Relaxed structures from a DFT study of the etch step (*O)3SiF + H2O(g) → (*O)2SiF(OH) + *OH (H2O breaking the Si-O back bond) on amorphous SiO2 with 4.1 F per nm²

They can include metastable forms, forms that only their symmetry keeps from distorting, and reference structures, such as a clean host or a free molecule. Many lattices were held, and may come from another functional. Learned potentials proposed many of the starting structures, and made any amorphous part.

A slab (6 F, 8 H, 55 O and 29 Si atoms), relaxed in r2SCAN+rVV10 with the first 34 atoms held:
98
Lattice="12.0481 0 0 -0.1842 12.0409 0 0 0 25" pbc="T T F"
H 6.495 8.504 6
H 1.397 2.37 6.221
H 5.891 4.253 6.189
H 11.44 11.547 6.235
O 0.269 11.591 6.618
O 0.771 2.226 6.933
O 8.161 3.645 7.092
H 10.633 4.226 7.212
Si 6.606 3.958 7.436
Si 6.571 8.685 7.449
Si 0.771 0.764 7.654
O 7.192 10.182 7.744
H 2.94 4.14 7.884
Si 9.444 3.98 8.027
O 5.941 2.668 8.148
O 7.549 7.546 8.092
O 5.076 8.57 8.086
O 2.237 0.405 8.21
O 6.488 5.182 8.481
O 9.145 0.083 8.704
O 11.695 0.874 8.784
O 9.067 5.368 8.81
O 3.884 10.753 8.875
O 9.703 2.679 8.951
Si 7.654 6.183 8.968
Si 7.948 10.878 9.001
Si 3.326 0.06 9.347
Si 10.2 1.178 9.301
Si 4.285 9.267 9.312
O 8.806 9.659 9.647
O 2.968 8.441 9.835
O 6.863 11.426 10.101
O 5.329 9.28 10.562
O 2.308 11.819 10.685
Si 3.012 4.296 9.329
O 3.003 5.892 9.467
O 4.471 1.165 9.661
Si 5.359 2.518 9.661
O 4.382 3.751 9.989
O 1.804 3.586 10.148
O 7.308 6.459 10.519
Si 2.85 7.023 10.578
O 6.54 2.632 10.778
O 10.344 1.096 10.904
Si 9.185 9.483 11.222
O 1.406 6.798 11.289
O 10.667 10.02 11.494
O 11.737 3.281 11.55
O 4.132 7.032 11.584
Si 1.307 3.312 11.668
O 9.009 7.967 11.738
Si 7.099 11.494 11.711
O 9.049 3.183 11.759
Si 10.46 2.367 11.913
Si 4.97 8.398 11.921
Si 7.609 2.452 11.98
Si 7.665 7.086 11.956
Si 2.003 0.287 12.136
O 7.941 0.874 12.057
O 8.155 10.356 12.101
O 1.963 1.92 12.217
O 0.316 11.816 12.35
O 6.406 7.955 12.523
O 1.712 4.576 12.634
Si 1.178 6.115 12.748
O 5.846 11.331 12.727
Si 11.41 10.61 12.801
O 3.988 9.252 12.875
O 7.99 5.928 13.028
O 11.707 6.101 13.349
O 0.228 9.356 13.343
O 2.741 11.609 13.261
O 10.735 1.833 13.404
O 7.093 2.838 13.469
O 1.922 7.18 13.739
O 10.358 11.255 13.872
Si 3.356 10.275 13.963
Si 10.244 0.711 14.446
Si 1.132 8.478 14.363
Si 5.888 11.394 14.374
Si 8.537 5.675 14.511
F 9.187 4.238 14.584
O 8.716 1.061 14.801
Si 7.349 1.924 14.807
O 6.135 0.871 14.869
Si 11.297 6.492 14.889
O 9.7 6.712 14.937
O 2.268 9.494 14.888
F 7.127 10.558 14.869
O 4.544 10.735 14.943
O 0.057 7.811 15.392
F 7.362 5.771 15.538
F 11.082 0.848 15.772
F 11.687 5.296 15.835
F 7.283 2.89 16.04
O 7.499 0.369 17.514
H 8.106 11.886 17.672
H 7.646 1.186 18.001

A slab (6 F, 8 H, 55 O and 29 Si atoms), relaxed in r2SCAN+rVV10 with the first 34 atoms held:
98
Lattice="12.0481 0 0 -0.1842 12.0409 0 0 0 25" pbc="T T F"
H 6.495 8.504 6
H 1.397 2.37 6.221
H 5.891 4.253 6.189
H 11.44 11.547 6.235
O 0.269 11.591 6.618
O 0.771 2.226 6.933
O 8.161 3.645 7.092
H 10.633 4.226 7.212
Si 6.606 3.958 7.436
Si 6.571 8.685 7.449
Si 0.771 0.764 7.654
O 7.192 10.182 7.744
H 2.94 4.14 7.884
Si 9.444 3.98 8.027
O 5.941 2.668 8.148
O 7.549 7.546 8.092
O 5.076 8.57 8.086
O 2.237 0.405 8.21
O 6.488 5.182 8.481
O 9.145 0.083 8.704
O 11.695 0.874 8.784
O 9.067 5.368 8.81
O 3.884 10.753 8.875
O 9.703 2.679 8.951
Si 7.654 6.183 8.968
Si 7.948 10.878 9.001
Si 3.326 0.06 9.347
Si 10.2 1.178 9.301
Si 4.285 9.267 9.312
O 8.806 9.659 9.647
O 2.968 8.441 9.835
O 6.863 11.426 10.101
O 5.329 9.28 10.562
O 2.308 11.819 10.685
Si 2.954 4.266 9.351
O 2.964 5.865 9.494
Si 5.348 2.516 9.644
O 4.482 1.15 9.659
O 4.329 3.71 10.003
O 1.73 3.566 10.183
O 7.33 6.452 10.53
Si 2.859 7.021 10.588
O 6.605 2.651 10.657
O 10.257 1.03 10.905
Si 9.232 9.521 11.215
O 1.442 6.799 11.347
O 10.768 9.91 11.44
O 4.164 7.029 11.566
Si 1.287 3.241 11.723
Si 7.119 11.54 11.709
O 11.725 3.061 11.768
O 8.993 8.022 11.752
O 9.055 3.142 11.87
Si 7.665 7.125 11.949
Si 4.975 8.407 11.919
Si 10.385 2.191 12.038
Si 7.545 2.54 11.966
Si 2.039 0.265 12.15
O 8.288 10.505 12.084
O 7.767 0.959 12.206
O 2.039 1.892 12.249
O 0.344 11.782 12.29
O 6.419 8.002 12.516
O 1.682 4.528 12.657
Si 11.606 10.44 12.712
O 5.836 11.261 12.665
Si 1.211 6.079 12.786
O 3.987 9.225 12.891
O 7.983 6.022 13.09
O 0.566 9.234 13.106
O 6.802 3.196 13.241
O 2.767 11.579 13.274
O 11.724 6.136 13.351
O 10.418 1.517 13.495
O 2.018 7.054 13.822
O 10.656 10.921 13.933
Si 3.406 10.264 13.987
Si 5.772 11.675 14.247
Si 1.277 8.427 14.328
O 5.603 1.187 14.447
Si 10.81 0.38 14.589
Si 8.318 6.191 14.647
Si 6.395 2.571 14.678
Si 11.281 6.606 14.853
O 9.711 6.947 14.888
O 2.36 9.456 14.934
O 4.623 10.776 14.916
F 7.16 11.352 14.919
F 0.244 0.679 15.065
F 8.424 4.748 15.286
O 0.093 7.904 15.315
F 5.454 3.623 15.365
F 7.181 6.953 15.404
O 7.653 2.186 15.625
H 8.95 0.737 15.78
F 11.549 5.415 15.847
O 9.87 0.453 15.874
H 8.232 2.907 15.895

A slab (6 F, 8 H, 55 O and 29 Si atoms), relaxed in r2SCAN+rVV10 with the first 34 atoms held:
98
Lattice="12.0481 0 0 -0.1842 12.0409 0 0 0 25" pbc="T T F"
H 6.495 8.504 6
H 1.397 2.37 6.221
H 5.891 4.253 6.189
H 11.44 11.547 6.235
O 0.269 11.591 6.618
O 0.771 2.226 6.933
O 8.161 3.645 7.092
H 10.633 4.226 7.212
Si 6.606 3.958 7.436
Si 6.571 8.685 7.449
Si 0.771 0.764 7.654
O 7.192 10.182 7.744
H 2.94 4.14 7.884
Si 9.444 3.98 8.027
O 5.941 2.668 8.148
O 7.549 7.546 8.092
O 5.076 8.57 8.086
O 2.237 0.405 8.21
O 6.488 5.182 8.481
O 9.145 0.083 8.704
O 11.695 0.874 8.784
O 9.067 5.368 8.81
O 3.884 10.753 8.875
O 9.703 2.679 8.951
Si 7.654 6.183 8.968
Si 7.948 10.878 9.001
Si 3.326 0.06 9.347
Si 10.2 1.178 9.301
Si 4.285 9.267 9.312
O 8.806 9.659 9.647
O 2.968 8.441 9.835
O 6.863 11.426 10.101
O 5.329 9.28 10.562
O 2.308 11.819 10.685
Si 3.008 4.291 9.329
O 2.992 5.887 9.465
O 4.468 1.169 9.659
Si 5.358 2.519 9.661
O 4.386 3.758 9.994
O 1.808 3.567 10.142
O 7.308 6.443 10.523
Si 2.838 7.024 10.571
O 6.537 2.627 10.783
O 10.347 1.096 10.903
Si 9.187 9.477 11.221
O 1.401 6.799 11.288
O 10.665 10.023 11.499
O 11.741 3.278 11.551
O 4.136 7.025 11.562
Si 1.312 3.306 11.668
O 9.015 7.958 11.724
Si 7.103 11.487 11.71
O 9.05 3.179 11.764
Si 10.466 2.364 11.916
Si 4.98 8.389 11.921
Si 7.619 2.435 11.971
Si 7.675 7.073 11.961
Si 2.006 0.281 12.14
O 7.96 0.863 12.055
O 8.148 10.342 12.101
O 1.966 1.915 12.219
O 0.321 11.809 12.357
H 4.769 5.248 12.541
O 6.417 7.95 12.513
O 1.725 4.576 12.617
O 5.848 11.354 12.728
Si 1.189 6.111 12.753
Si 11.411 10.603 12.809
O 3.998 9.245 12.872
O 8.034 5.928 13.03
O 2.754 11.603 13.256
O 10.732 1.831 13.405
H 5.528 4.221 13.398
O 5.027 5.042 13.447
O 11.723 6.086 13.36
O 0.225 9.348 13.35
O 7.076 2.805 13.462
O 1.936 7.187 13.726
O 10.356 11.255 13.874
Si 3.362 10.267 13.961
Si 1.139 8.472 14.367
Si 5.9 11.377 14.372
Si 10.266 0.71 14.461
Si 8.543 5.679 14.528
F 9.163 4.225 14.595
O 8.739 1.066 14.837
Si 7.369 1.919 14.816
F 7.137 10.528 14.846
O 6.184 0.835 14.931
Si 11.318 6.471 14.904
O 2.272 9.495 14.884
O 4.552 10.729 14.939
O 9.724 6.694 14.955
O 0.077 7.794 15.398
F 7.371 5.79 15.55
F 11.132 0.85 15.763
F 11.713 5.272 15.841
F 7.283 2.881 16.044

A slab (6 F, 8 H, 55 O and 29 Si atoms), relaxed in r2SCAN+rVV10 with the first 34 atoms held:
98
Lattice="12.0481 0 0 -0.1842 12.0409 0 0 0 25" pbc="T T F"
H 6.495 8.504 6
H 1.397 2.37 6.221
H 5.891 4.253 6.189
H 11.44 11.547 6.235
O 0.269 11.591 6.618
O 0.771 2.226 6.933
O 8.161 3.645 7.092
H 10.633 4.226 7.212
Si 6.606 3.958 7.436
Si 6.571 8.685 7.449
Si 0.771 0.764 7.654
O 7.192 10.182 7.744
H 2.94 4.14 7.884
Si 9.444 3.98 8.027
O 5.941 2.668 8.148
O 7.549 7.546 8.092
O 5.076 8.57 8.086
O 2.237 0.405 8.21
O 6.488 5.182 8.481
O 9.145 0.083 8.704
O 11.695 0.874 8.784
O 9.067 5.368 8.81
O 3.884 10.753 8.875
O 9.703 2.679 8.951
Si 7.654 6.183 8.968
Si 7.948 10.878 9.001
Si 3.326 0.06 9.347
Si 10.2 1.178 9.301
Si 4.285 9.267 9.312
O 8.806 9.659 9.647
O 2.968 8.441 9.835
O 6.863 11.426 10.101
O 5.329 9.28 10.562
O 2.308 11.819 10.685
Si 3.01 4.297 9.329
O 2.994 5.892 9.459
O 4.47 1.165 9.66
Si 5.355 2.519 9.658
O 4.383 3.754 9.989
O 1.807 3.578 10.146
O 7.313 6.448 10.523
Si 2.853 7.021 10.575
O 6.54 2.624 10.775
O 10.342 1.097 10.904
Si 9.186 9.479 11.222
O 1.416 6.795 11.298
O 11.74 3.278 11.548
O 10.665 10.023 11.502
O 4.142 7.031 11.564
Si 1.312 3.31 11.669
O 9.013 7.962 11.732
Si 7.102 11.491 11.708
O 9.048 3.183 11.764
Si 10.464 2.368 11.913
Si 4.977 8.386 11.919
Si 7.614 2.442 11.966
Si 7.669 7.081 11.958
Si 2.005 0.284 12.138
O 7.952 0.869 12.064
O 8.15 10.349 12.101
O 1.963 1.916 12.217
O 0.32 11.809 12.361
O 6.419 7.96 12.519
O 1.719 4.568 12.633
O 5.846 11.354 12.727
Si 1.206 6.11 12.76
Si 11.409 10.606 12.812
O 4.003 9.249 12.879
O 8.013 5.932 13.036
O 2.755 11.608 13.256
O 10.729 1.837 13.405
O 11.734 6.093 13.365
O 0.221 9.351 13.358
O 7.071 2.822 13.457
H 5.467 4.337 13.682
O 1.941 7.189 13.741
O 4.912 5.09 13.918
O 10.352 11.262 13.875
Si 3.363 10.272 13.96
Si 1.142 8.477 14.369
Si 5.898 11.381 14.369
Si 10.262 0.718 14.459
Si 8.557 5.689 14.519
F 9.165 4.234 14.6
O 8.737 1.082 14.842
Si 7.362 1.928 14.803
H 5.202 5.314 14.809
O 6.181 0.842 14.923
Si 11.327 6.481 14.904
O 9.729 6.707 14.947
O 2.273 9.503 14.886
F 7.135 10.536 14.85
O 4.551 10.737 14.942
O 0.082 7.802 15.408
F 7.383 5.804 15.552
F 11.126 0.856 15.764
F 11.705 5.281 15.848
F 7.255 2.899 16.027

A slab (6 F, 8 H, 55 O and 29 Si atoms), relaxed in r2SCAN+rVV10 with the first 34 atoms held:
98
Lattice="12.0481 0 0 -0.1842 12.0409 0 0 0 25" pbc="T T F"
H 6.495 8.504 6
H 1.397 2.37 6.221
H 5.891 4.253 6.189
H 11.44 11.547 6.235
O 0.269 11.591 6.618
O 0.771 2.226 6.933
O 8.161 3.645 7.092
H 10.633 4.226 7.212
Si 6.606 3.958 7.436
Si 6.571 8.685 7.449
Si 0.771 0.764 7.654
O 7.192 10.182 7.744
H 2.94 4.14 7.884
Si 9.444 3.98 8.027
O 5.941 2.668 8.148
O 7.549 7.546 8.092
O 5.076 8.57 8.086
O 2.237 0.405 8.21
O 6.488 5.182 8.481
O 9.145 0.083 8.704
O 11.695 0.874 8.784
O 9.067 5.368 8.81
O 3.884 10.753 8.875
O 9.703 2.679 8.951
Si 7.654 6.183 8.968
Si 7.948 10.878 9.001
Si 3.326 0.06 9.347
Si 10.2 1.178 9.301
Si 4.285 9.267 9.312
O 8.806 9.659 9.647
O 2.968 8.441 9.835
O 6.863 11.426 10.101
O 5.329 9.28 10.562
O 2.308 11.819 10.685
Si 3.023 4.295 9.327
O 2.987 5.891 9.471
O 4.466 1.17 9.654
Si 5.36 2.52 9.669
O 4.407 3.776 9.964
O 1.825 3.566 10.148
O 7.298 6.451 10.519
Si 2.841 7.024 10.579
O 6.568 2.628 10.765
O 10.343 1.094 10.903
Si 9.173 9.467 11.222
O 1.4 6.8 11.297
O 11.719 3.305 11.519
O 10.659 9.983 11.498
O 4.12 7.038 11.591
Si 1.288 3.312 11.654
O 8.995 7.952 11.738
Si 7.099 11.49 11.709
O 9.052 3.182 11.762
Si 10.465 2.37 11.903
Si 4.964 8.401 11.922
Si 7.621 2.437 11.971
Si 7.651 7.074 11.958
Si 1.979 0.275 12.127
O 7.955 0.862 12.072
O 8.144 10.343 12.1
O 1.87 1.903 12.237
O 0.3 11.779 12.314
O 6.396 7.947 12.526
O 1.697 4.566 12.636
O 5.844 11.348 12.727
O 4.424 2.571 12.805
Si 1.174 6.11 12.753
Si 11.412 10.575 12.794
O 3.993 9.267 12.879
O 7.975 5.917 13.032
H 5.133 2.956 13.334
O 0.244 9.332 13.334
O 2.706 11.609 13.269
O 10.754 1.827 13.388
H 3.646 2.576 13.37
O 11.703 6.102 13.352
O 7.136 2.815 13.489
O 1.929 7.162 13.749
O 10.374 11.237 13.87
Si 3.345 10.285 13.964
Si 10.31 0.699 14.445
Si 1.141 8.465 14.37
Si 5.894 11.385 14.367
Si 8.536 5.675 14.511
F 9.196 4.241 14.583
Si 7.426 1.904 14.825
F 7.106 10.503 14.849
O 6.228 0.835 14.938
O 8.792 1.049 14.858
Si 11.291 6.493 14.891
O 9.693 6.72 14.929
O 2.274 9.486 14.892
O 4.528 10.775 14.939
O 0.059 7.806 15.396
F 7.36 5.755 15.538
F 11.206 0.844 15.729
F 11.668 5.293 15.836
F 7.337 2.858 16.064

A slab (6 F, 8 H, 55 O and 29 Si atoms), relaxed in r2SCAN+rVV10 with the first 34 atoms held:
98
Lattice="12.0481 0 0 -0.1842 12.0409 0 0 0 25" pbc="T T F"
H 6.495 8.504 6
H 1.397 2.37 6.221
H 5.891 4.253 6.189
H 11.44 11.547 6.235
O 0.269 11.591 6.618
O 0.771 2.226 6.933
O 8.161 3.645 7.092
H 10.633 4.226 7.212
Si 6.606 3.958 7.436
Si 6.571 8.685 7.449
Si 0.771 0.764 7.654
O 7.192 10.182 7.744
H 2.94 4.14 7.884
Si 9.444 3.98 8.027
O 5.941 2.668 8.148
O 7.549 7.546 8.092
O 5.076 8.57 8.086
O 2.237 0.405 8.21
O 6.488 5.182 8.481
O 9.145 0.083 8.704
O 11.695 0.874 8.784
O 9.067 5.368 8.81
O 3.884 10.753 8.875
O 9.703 2.679 8.951
Si 7.654 6.183 8.968
Si 7.948 10.878 9.001
Si 3.326 0.06 9.347
Si 10.2 1.178 9.301
Si 4.285 9.267 9.312
O 8.806 9.659 9.647
O 2.968 8.441 9.835
O 6.863 11.426 10.101
O 5.329 9.28 10.562
O 2.308 11.819 10.685
Si 3.013 4.296 9.328
O 3.007 5.892 9.465
O 4.471 1.164 9.66
Si 5.36 2.518 9.662
O 4.382 3.75 9.989
O 1.804 3.587 10.145
O 7.307 6.46 10.518
Si 2.85 7.023 10.576
O 6.54 2.633 10.78
O 10.344 1.097 10.904
Si 9.186 9.483 11.221
O 1.404 6.797 11.282
O 11.738 3.282 11.548
O 10.668 10.022 11.488
O 4.131 7.033 11.584
Si 1.307 3.313 11.666
O 9.009 7.967 11.737
Si 7.101 11.495 11.711
O 9.05 3.184 11.759
Si 10.461 2.368 11.913
Si 4.971 8.398 11.921
Si 7.61 2.453 11.983
Si 7.665 7.085 11.955
Si 2.003 0.29 12.135
O 7.943 0.875 12.054
O 8.156 10.356 12.101
O 1.966 1.923 12.214
O 0.316 11.821 12.346
O 6.407 7.954 12.523
O 1.714 4.578 12.631
Si 1.177 6.116 12.742
O 5.849 11.332 12.729
Si 11.412 10.612 12.794
O 3.99 9.255 12.875
O 7.99 5.923 13.021
O 11.705 6.103 13.338
O 0.234 9.359 13.33
O 2.743 11.612 13.259
O 10.738 1.834 13.403
O 7.097 2.835 13.474
O 1.923 7.182 13.731
O 10.358 11.255 13.865
Si 3.355 10.278 13.962
Si 10.249 0.711 14.445
Si 1.132 8.48 14.355
Si 5.885 11.397 14.374
Si 8.533 5.676 14.507
F 9.181 4.239 14.588
O 8.719 1.055 14.796
Si 7.356 1.924 14.813
O 6.141 0.871 14.875
Si 11.295 6.494 14.878
O 9.698 6.716 14.925
O 2.267 9.496 14.883
F 7.119 10.553 14.879
O 4.542 10.738 14.943
O 0.053 7.815 15.379
F 7.355 5.784 15.528
F 11.093 0.841 15.767
F 11.685 5.298 15.823
F 7.297 2.88 16.05
H 7.816 11.282 17.246
O 7.538 0.069 17.411
H 7.966 0.439 18.188

A slab (6 F, 8 H, 55 O and 29 Si atoms), relaxed in r2SCAN+rVV10 with the first 34 atoms held:
98
Lattice="12.0481 0 0 -0.1842 12.0409 0 0 0 25" pbc="T T F"
H 6.495 8.504 6
H 1.397 2.37 6.221
H 5.891 4.253 6.189
H 11.44 11.547 6.235
O 0.269 11.591 6.618
O 0.771 2.226 6.933
O 8.161 3.645 7.092
H 10.633 4.226 7.212
Si 6.606 3.958 7.436
Si 6.571 8.685 7.449
Si 0.771 0.764 7.654
O 7.192 10.182 7.744
H 2.94 4.14 7.884
Si 9.444 3.98 8.027
O 5.941 2.668 8.148
O 7.549 7.546 8.092
O 5.076 8.57 8.086
O 2.237 0.405 8.21
O 6.488 5.182 8.481
O 9.145 0.083 8.704
O 11.695 0.874 8.784
O 9.067 5.368 8.81
O 3.884 10.753 8.875
O 9.703 2.679 8.951
Si 7.654 6.183 8.968
Si 7.948 10.878 9.001
Si 3.326 0.06 9.347
Si 10.2 1.178 9.301
Si 4.285 9.267 9.312
O 8.806 9.659 9.647
O 2.968 8.441 9.835
O 6.863 11.426 10.101
O 5.329 9.28 10.562
O 2.308 11.819 10.685
Si 2.957 4.271 9.346
O 2.961 5.869 9.487
Si 5.344 2.518 9.645
O 4.477 1.153 9.657
O 4.331 3.717 9.999
O 1.734 3.564 10.171
O 7.328 6.481 10.519
Si 2.862 7.021 10.585
O 6.581 2.638 10.682
O 10.268 1.04 10.904
Si 9.229 9.519 11.215
O 1.447 6.803 11.348
O 10.76 9.936 11.438
O 4.169 7.024 11.56
O 11.722 3.101 11.736
Si 1.289 3.252 11.711
Si 7.12 11.539 11.708
O 9.034 3.147 11.818
O 9.002 8.024 11.764
Si 4.987 8.396 11.919
Si 10.381 2.233 12.005
Si 7.534 2.534 11.983
Si 7.681 7.11 11.956
Si 2.038 0.271 12.147
O 8.286 10.501 12.087
O 7.777 0.951 12.213
O 2.028 1.897 12.243
O 0.342 11.799 12.321
O 6.425 7.976 12.528
O 1.705 4.53 12.646
Si 11.59 10.459 12.717
O 5.846 11.241 12.672
Si 1.221 6.076 12.783
O 3.994 9.216 12.892
O 8.027 5.951 13.011
O 0.535 9.248 13.114
O 6.828 3.176 13.282
O 11.738 6.113 13.348
O 2.768 11.578 13.266
O 10.44 1.566 13.463
O 2.007 7.065 13.823
O 10.625 10.951 13.934
Si 3.394 10.255 13.979
Si 1.248 8.43 14.327
Si 5.785 11.621 14.26
F 9.35 4.24 14.434
O 5.74 1.134 14.497
Si 8.619 5.635 14.461
Si 10.705 0.416 14.556
Si 6.371 2.608 14.74
Si 11.323 6.543 14.874
O 9.722 6.721 14.93
O 2.336 9.461 14.924
O 4.601 10.766 14.92
F 7.141 11.147 14.941
F 5.22 3.539 15.25
F 0.031 0.756 15.252
O 0.051 7.909 15.3
F 7.451 5.597 15.501
O 9.533 0.5 15.668
H 8.715 11.813 15.695
H 8.293 1.995 15.776
O 7.523 2.583 15.847
F 11.757 5.396 15.86

A slab (6 F, 8 H, 55 O and 29 Si atoms), relaxed in r2SCAN+rVV10 with the first 34 atoms held:
98
Lattice="12.0481 0 0 -0.1842 12.0409 0 0 0 25" pbc="T T F"
H 6.495 8.504 6
H 1.397 2.37 6.221
H 5.891 4.253 6.189
H 11.44 11.547 6.235
O 0.269 11.591 6.618
O 0.771 2.226 6.933
O 8.161 3.645 7.092
H 10.633 4.226 7.212
Si 6.606 3.958 7.436
Si 6.571 8.685 7.449
Si 0.771 0.764 7.654
O 7.192 10.182 7.744
H 2.94 4.14 7.884
Si 9.444 3.98 8.027
O 5.941 2.668 8.148
O 7.549 7.546 8.092
O 5.076 8.57 8.086
O 2.237 0.405 8.21
O 6.488 5.182 8.481
O 9.145 0.083 8.704
O 11.695 0.874 8.784
O 9.067 5.368 8.81
O 3.884 10.753 8.875
O 9.703 2.679 8.951
Si 7.654 6.183 8.968
Si 7.948 10.878 9.001
Si 3.326 0.06 9.347
Si 10.2 1.178 9.301
Si 4.285 9.267 9.312
O 8.806 9.659 9.647
O 2.968 8.441 9.835
O 6.863 11.426 10.101
O 5.329 9.28 10.562
O 2.308 11.819 10.685
Si 2.934 4.272 9.349
O 2.947 5.87 9.497
Si 5.339 2.526 9.646
O 4.48 1.151 9.66
O 4.303 3.707 9.997
O 1.698 3.585 10.18
O 7.351 6.485 10.523
Si 2.855 7.025 10.593
O 6.585 2.688 10.661
O 10.256 1.038 10.905
Si 9.292 9.538 11.192
O 1.445 6.809 11.368
O 10.849 9.884 11.378
O 4.156 7.036 11.573
Si 1.266 3.259 11.723
Si 7.171 11.535 11.711
O 11.701 3.078 11.787
O 9.002 8.067 11.775
O 9.014 3.128 11.897
Si 7.689 7.142 11.949
Si 4.982 8.406 11.917
Si 10.354 2.205 12.032
Si 7.477 2.557 12.007
O 8.447 10.612 12.046
Si 2.061 0.289 12.148
O 7.7 0.972 12.198
O 2.03 1.913 12.238
O 0.37 11.798 12.325
O 6.418 7.977 12.514
O 1.679 4.534 12.665
Si 11.655 10.422 12.667
Si 1.23 6.09 12.808
O 6.024 11.047 12.754
O 4.007 9.245 12.892
O 8.045 6.005 13.031
O 0.63 9.235 13.057
O 6.674 3.22 13.232
O 2.814 11.629 13.27
O 11.75 6.148 13.39
O 10.414 1.49 13.478
O 2.04 7.065 13.846
O 10.675 10.864 13.891
Si 3.443 10.311 13.979
H 6.966 2.977 14.129
Si 1.313 8.461 14.315
Si 6.159 10.921 14.376
Si 10.747 0.314 14.528
Si 8.602 5.799 14.505
F 9.296 4.371 14.584
F 7.015 9.65 14.749
Si 11.335 6.641 14.894
O 9.737 6.862 14.927
O 2.375 9.51 14.917
O 4.66 10.764 14.934
O 7.034 0.153 15.037
F 0.083 0.653 15.209
O 0.097 7.99 15.292
F 7.448 5.8 15.561
O 9.616 0.324 15.671
O 7.915 2.427 15.724
H 8.666 3.028 15.747
F 11.707 5.512 15.928
Si 8.126 0.845 15.987
F 7.823 0.48 17.484

A slab (6 F, 8 H, 55 O and 29 Si atoms), relaxed in r2SCAN+rVV10 with the first 34 atoms held:
98
Lattice="12.0481 0 0 -0.1842 12.0409 0 0 0 25" pbc="T T F"
H 6.495 8.504 6
H 1.397 2.37 6.221
H 5.891 4.253 6.189
H 11.44 11.547 6.235
O 0.269 11.591 6.618
O 0.771 2.226 6.933
O 8.161 3.645 7.092
H 10.633 4.226 7.212
Si 6.606 3.958 7.436
Si 6.571 8.685 7.449
Si 0.771 0.764 7.654
O 7.192 10.182 7.744
H 2.94 4.14 7.884
Si 9.444 3.98 8.027
O 5.941 2.668 8.148
O 7.549 7.546 8.092
O 5.076 8.57 8.086
O 2.237 0.405 8.21
O 6.488 5.182 8.481
O 9.145 0.083 8.704
O 11.695 0.874 8.784
O 9.067 5.368 8.81
O 3.884 10.753 8.875
O 9.703 2.679 8.951
Si 7.654 6.183 8.968
Si 7.948 10.878 9.001
Si 3.326 0.06 9.347
Si 10.2 1.178 9.301
Si 4.285 9.267 9.312
O 8.806 9.659 9.647
O 2.968 8.441 9.835
O 6.863 11.426 10.101
O 5.329 9.28 10.562
O 2.308 11.819 10.685
Si 2.951 4.266 9.35
O 2.959 5.864 9.492
Si 5.344 2.517 9.642
O 4.481 1.15 9.658
O 4.326 3.711 10.003
O 1.727 3.563 10.18
O 7.332 6.475 10.522
O 6.604 2.648 10.65
Si 2.861 7.021 10.587
O 10.254 1.033 10.905
Si 9.23 9.529 11.217
O 1.447 6.798 11.352
O 10.765 9.929 11.439
O 4.168 7.027 11.561
Si 1.291 3.239 11.724
Si 7.116 11.549 11.708
O 11.728 3.06 11.774
O 8.999 8.034 11.767
O 9.048 3.145 11.852
Si 4.986 8.398 11.92
Si 10.379 2.198 12.034
Si 7.537 2.55 11.964
Si 7.681 7.12 11.951
Si 2.042 0.267 12.15
O 8.287 10.516 12.086
O 7.751 0.969 12.217
O 2.049 1.893 12.249
O 0.343 11.798 12.301
O 6.424 7.977 12.527
O 1.7 4.525 12.654
Si 11.601 10.455 12.713
O 5.833 11.259 12.66
Si 1.222 6.072 12.788
O 4.003 9.214 12.902
O 8.03 5.965 13.019
O 0.563 9.249 13.102
O 6.788 3.231 13.222
O 2.767 11.567 13.267
O 11.736 6.109 13.356
O 10.396 1.517 13.486
O 2.01 7.059 13.828
O 10.648 10.932 13.936
Si 3.406 10.256 13.987
Si 5.73 11.72 14.225
Si 1.262 8.434 14.324
O 5.513 1.221 14.366
Si 8.559 5.729 14.503
Si 10.771 0.39 14.591
Si 6.231 2.645 14.629
F 9.164 4.267 14.617
Si 11.324 6.56 14.876
O 9.722 6.755 14.931
O 2.354 9.454 14.933
O 4.618 10.789 14.914
F 7.123 11.45 14.93
F 0.175 0.725 15.119
F 5.14 3.649 15.14
O 0.06 7.918 15.296
F 7.374 5.794 15.524
O 7.386 2.375 15.717
H 8.189 2.905 15.711
H 8.85 0.353 15.75
O 9.801 0.468 15.857
F 11.724 5.411 15.873
